Calculated properties

crystal & space group & case & functional & remark & result \\
\hline
MoP₂Ru₂Zr & #11 & (101) slab & PET-MAD, on structures that it relaxed and DFT didn't & on (101), nearest to Ru & barrier to splitting gaseous N2 by a learned potential, which relaxed the structures 1.35 eV; barrier to splitting adsorbed N2 by a learned potential, which relaxed the structures 2.42 eV; transition-state energy for splitting N2 by a learned potential, which relaxed the structures 1.35 eV \\
Mg₃Pd₂Pt & #65 & - & r²SCAN & - & calculated band gap 0.00 eV \\
B-doped Ge (10^20.21 cm⁻³) grown at 450 °C & - & - & VASP (PBEsol with hybrid band edges) & - & log10 of the holes per cm³ 20.20; supersaturation 0.847 eV \\
BH₃Na & #186 & - & r²SCAN & - & density 1.24 g/cm³; energy above competing phases 12 meV/atom; cohesive energy 3.21 eV/atom \\
GeLaPd & #109 & - & r²SCAN & - & formation energy -1.01 eV/atom \\
F₈PbTh & #2 & - & HSE06 & - & calculated least direct gap 4.94 eV \\
K₂O₁₀Sr₂Ta₃ & #139 & - & r²SCAN & - & formation energy -3.03 eV/atom \\
PbRh₂Zr₂ & #127 & - & GGA-PBEsol & - & net magnetic moment 0.00 μB/atom \\